DFT results

A (11-20) slab of SrGeF (thickness t ≈ 8 Å (ordered-cell indices), Si substitution at the outermost Ge sites) was studied in HSE06 hybrid DFT (remark: doubtful), where its theoretical E_gap equals 0.71 eV.
a (11-20)-oriented rhombohedral NbZr2HfN4 surface (R-3m, rhombohedral) (8.0 Å thin film) was studied in DFT (PBEsol), where its theoretical E_gap equals 0.00 eV.
The (110) surface of Pd5Sn2 (Ibam) (11.5 Å film) was studied in HSE06 hybrid DFT, where its theoretical E_gap equals 0.00 eV.
a (010)-oriented orthorhombic Rh6ZrSc5 surface (Cmmm, orthorhombic) (13.5 Å thin film) was studied in HSE06 hybrid DFT, where its theoretical E_gap equals 0.00 eV.
Within HSE06 hybrid DFT, a (100)-oriented tetragonal AgAuBaGe2 surface (I-4m2, tetragonal) (9.1 Å thin film) is found to have a theoretical E_gap of 0.00 eV.
Within BEEF-vdW, trigonal ScYRb2S4 (P-3m1, trigonal) is found to have a theoretical E_gap of 2.13 eV.
Within SCAN+rVV10, a (110) film of LaSc2Al3 (about 12 Å thick (on the ordered crystal's own axes), with In for the outermost Al) is found to have a theoretical E_gap of 0.00 eV.
The (100) surface of Rb4IrO4 (I4/m) (8.2 Å film) was studied in HISS (remark: not the ground state), where its theoretical E_gap equals 1.87 eV.